Computed values

PBEsol predicts that Ga2Al2AsSb3 (P3m1) (+2% biaxial strain in the (11-20) plane) has an electronic density of states near the Fermi level (within about 0.2 eV) of 0.029 states/eV per atom, a strain energy E_s of 7.614 meV per atom and a mean in-plane stress σ_∥ (positive = tensile) of 2.203 GPa.
HSE06 gives titanium(II) oxide (P-62m, no. 189) (+3% biaxial strain in the (0001) plane) an electronic density of states near the Fermi level (within about 0.2 eV) of 0.079 states/eV per atom, a strain energy E_s of 27.05 meV per atom and a mean in-plane stress σ_∥ (positive = tensile) of 13.43 GPa.
HISS predicts that Mg3ZrRh4 (P4/mmm, no. 123) has an electronic density of states near the Fermi level (within about 0.2 eV) of 0.269 states/eV per atom.
HSE06 predicts that Cu2In (I4/mmm, no. 139) has an electronic density of states near the Fermi level (within about 0.2 eV) of 0.176 states/eV per atom and a ⟨v_F⟩ of 14.87 10⁵ m/s.